Calculated properties

Formula  Space group  System  Theory  Remark  Result
VSnS$_{4}$  -  sheet  DFT-PBEsol  -  mean distance to the nearest neighbour 2.395 Å; height between the outermost atoms 2.865 Å; lattice constant a 3.403 Å; lattice constant b 6.223 Å; mean distance from the Sn site to its 6 nearest neighbours 2.559 Å
TiSc$_{3}$N$_{4}$  No. 221  -  PET-OMAD-S (machine-learned potential)  without LO-TO splitting  highest zone-center phonon frequency 586 cm⁻¹
AlFeNP  No. 156  lattice fixed to that of FeAlNAs  DFT (LDA)  -  net magnetic moment 0.94 μB per atom
V$_{2}$SrF$_{8}$  No. 12  -  PBE+U  -  lattice constant a 6.491 Å; lattice constant b 9.813 Å; lattice constant c 4.032 Å; β of the conventional cell 97.80 °
AlCu  P4/nmm  -  DFT-PBE  -  density of states within about 0.2 eV of the Fermi level 0.369 states/eV per atom; mean Fermi velocity 8.925 10⁵ m/s; Drude plasma energy (mean over directions) 8.616 eV; Drude plasma energy (in the basal plane) 8.722 eV; Drude plasma energy (along c) 8.398 eV; resistivity times mean free path, ρλ (mean over directions) 7.319 10⁻¹⁶ Ω m²
Al$_{3}$TaHfC$_{4}$  No. 187  -0.8% [1-100] uniaxial strain  DFT-PBEsol  -  density of states within about 0.4 eV of the Fermi level 0.134 states/eV per atom; energy relative to the unstrained cell 0.763 meV/atom; uniaxial stress, positive in tension -2.769 GPa
AlGa$_{2}$ScN$_{4}$  No. 156  +2.4% (0001) biaxial strain  DFT-PBE  -  mean electron effective mass 0.22 electron masses
InSbTe$_{2}$Se  -  sheet, lattice fixed to that of BiSbTe$_{2}$Se  DFT-PBE  doubtful  electron affinity 5.11 eV
In2GaAlSe6  R3  -  SevenNet-l3i5 (machine-learned potential)  without LO-TO splitting  highest zone-center phonon frequency 238 cm⁻¹
Zn$_{6}$SSe$_{3}$Te$_{2}$  No. 156  at p = 4.5 GPa  HSE06@PBE  -  computed smallest direct gap 1.307 eV
ZnSr$_{2}$N$_{2}$  No. 139  +2% biaxial strain parallel to (001), zero out-of-plane strain  DFT-PBE  -  lowest optical phonon at the zone centre (negative if imaginary) 107.4 cm⁻¹
HfNbTi2O8  Pmmm  -2% biaxial strain in the (100) plane  DFT-PBE  -  net magnetic moment 0.03 μB per atom
IrRuGeSi  No. 99  -  MACE-MPA-0 (machine-learned potential)  -  elastic constant C11 402.9 GPa; elastic constant C12 172.9 GPa; elastic constant C13 216.7 GPa; elastic constant C33 232.5 GPa; elastic constant C44 -90.11 GPa
HfSiC$_{2}$  No. 156  -2% [0001] uniaxial strain  AM05  -  computed band gap 1.45 eV
chalcopyrite ZnSiAs2  I-42d  -  GLLB-SC  -  mean electron effective mass 0.37 electron masses
Be2Gd5Ru3  I213  -  PBE+U  -  largest spin moment on one atom 6.960 μB
Sc$_{4}$AsN$_{3}$  No. 8  -  DFT-r2SCAN  -  computed band gap 1.45 eV
SnTiPb$_{2}$O$_{6}$  No. 225  -  PBE+U  -  volume 13.3 Å³ per atom
hollandite-type Ir$_{4}$KO$_{8}$  No. 87  +2% [001] uniaxial strain  DFT-PBE  doubtful: the average over energy may be far from the value at the Fermi level itself, and can even change the other way  density of states within about 0.4 eV of the Fermi level 0.544 states/eV per atom
ZrAl$_{2}$SrO$_{6}$  No. 121  -  PBE0@PBE  -  computed smallest direct gap 5.432 eV
CaSc2ZrO6  P21/c  -  DFT-PBE  -  computed band gap 3.28 eV
BiLa$_{2}$FeO$_{6}$  No. 148  -  r2SCAN+rVV10  -  largest spin moment on one atom 4.087 μB
Mn$_{3}$Sm$_{2}$Si$_{6}$  No. 38  -  DFT-PBE  -  lattice constant a 5.547 Å; lattice constant b 5.553 Å; lattice constant c 24.85 Å
Al$_{3}$Co  No. 221  +3% [111] uniaxial strain  AM05  without LO-TO splitting  highest zone-center phonon frequency 431 cm⁻¹